According to r²SCAN, orthorhombic IrSi [Pnma] (MnP structure with b < a < c, sheared on the (101) plane in the [010] direction, remaining stresses relaxed to zero) has a G (small strain) of 114 GPa.
According to r²SCAN, cubic CoSi [P213] (B20 structure, shear on the (001) plane in the [010] direction, all other stress components relaxed to zero) has a G (small strain) of 136 GPa.
At the r²SCAN level, tetragonal RuO2 [P42/mnm] (rutile structure, shear on the (001) plane in the [010] direction, remaining stresses relaxed to zero) shows a G (small strain) of 123 GPa.